G0W0 with the Bethe-Salpeter equation (from r2SCAN) predicts that LiBS3 (Pnma) (remark: estimated for the indirect exciton, with the direct one at 2.71 eV) has a calculated optical gap by G0W0 and the Bethe-Salpeter equation of 2.51 eV.